Sn2Mg2Sr (I4/mmm) ([110] axis strained uniaxially by -1.2%) was studied in r2SCAN, where its avg. transverse strain ε_T equals 0.372 %.
Within r2SCAN, Hg2GeSiAs4 (I-4) (+1% uniaxial strain along [001]) is found to have an avg. transverse strain ε_T of -0.349 %.
Within r2SCAN, Ti2Ag (I4/mmm) (-0.5% uniaxial strain along [001]) is found to have an avg. transverse strain ε_T of 0.219 %.
Within r2SCAN, Ni5Co (P4/mmm) ([110] axis strained uniaxially by +1.6%) is found to have an avg. transverse strain ε_T of -0.588 %.
EuAgSeF (P4/nmm) (+2% uniaxial strain along [110]) was studied in PBEsol, where its avg. transverse strain ε_T equals -0.678 %.
Within HSE06, ScCsS2 (P6_3/mmc) ([1-100] axis strained uniaxially by -3%) is found to have an avg. transverse strain ε_T of 0.713 %.
ε-Co3N ([0001] axis strained uniaxially by +1.5%) was studied in r2SCAN, where its avg. transverse strain ε_T equals -0.531 %.
In4Se3S (R3m) (-0.5% uniaxial strain along [11-20]) was studied in r2SCAN+D3(BJ), where its avg. transverse strain ε_T equals 0.139 %.